SrZn₂As₂ (space group P-3m1, #164), (11-20) surface, 4.3 Å slab by PBE → nearest-neighbor distance averaged over all atoms 2.598 Å, film thickness measured between the outermost atomic centers 2.375 Å, shortest interatomic distance 2.468 Å
GeSb2SeTe3 (space group R3m), sheet, 1 layer by rev-vdW-DF2 → nearest-neighbor distance averaged over all atoms 2.924 Å, vertical height h between the lowest and highest atoms 10.88 Å, a-axis length 4.178 Å